Computed values

With RPBE on r2SCAN geometries, we obtain for Ir on Pt's site at the top of the slip by 1/6[11-2] on (111) in Pt (space group Fm-3m) (remark: not checked against measurements) a segregation energy (on the site nearest the fault plane, negative if bound) of 0.035 eV and a segregation energy (on the lowest site near the fault, negative if bound) of -0.020 eV.

Calculations on one As atom filling a single Zr vacancy 4.3 Å beneath the Si-terminated (021) facet of ZrSi2 (axes c < a < b) with rev-vdW-DF2 (remark: this method missed its lab check on pure metals; reference state: metastable, as a structure with a displaced host atom lies lower) yield a segregation energy (from the like site 4.6 Å deep, negative if this site is favored) of 0.21 eV.